Calculated properties

With HSE06, we obtain for a (010) slab of orthorhombic AuAsTe (Pnma) (film thickness 9.0 Å) a theoretical direct band gap of 0.196 eV.